## gaseous RhCp(CO)(N2), name: carbonyl(cyclopentadienyl)(dinitrogen)rhodium
ωB97M-V//ωB97X-D3(BJ) results
C(2p) character of the hole left by vertical ionisation: 49 %
Rh(4d) character of the hole left by vertical ionisation: 39 %
N(2p) character of the hole left by vertical ionisation: 6 %
O(2p) character of the hole left by vertical ionisation: 4 %
rms radius of the hole orbital for vertical ionization: 2.0 angstrom

## gaseous ZnEt(iBu), name: ethyl(isobutyl)zinc
ωB97M-V//ωB97X-D3(BJ) results
C(2p) character of the hole left by vertical ionisation: 79 %
H(1s) character of the hole left by vertical ionisation: 11 %
C(2s) character of the hole left by vertical ionisation: 5 %
weight of the vertical-ionisation hole orbital outside the span of the occupied free-atom shells: 4 %
rms radius of the hole orbital for vertical ionization: 2.3 angstrom

## gaseous CHFI, name: fluoroiodomethyl radical
ωB97M-V//ωB97X-D3(BJ) results
C(2p) character of the hole left by vertical ionisation: 56 %
I(5p) character of the hole left by vertical ionisation: 26 %
F(2p) character of the hole left by vertical ionisation: 10 %
C(2s) character of the hole left by vertical ionisation: 4 %
rms radius of the hole orbital for vertical ionization: 1.6 angstrom

## gaseous Si(CH2tBu)F3, name: trifluoro(neopentyl)silane
ωB97M-V//ωB97X-D3(BJ) results
C(2p) character of the hole left by vertical ionisation: 72 %
H(1s) character of the hole left by vertical ionisation: 12 %
F(2p) character of the hole left by vertical ionisation: 7 %
rms radius of the hole orbital for vertical ionization: 2.0 angstrom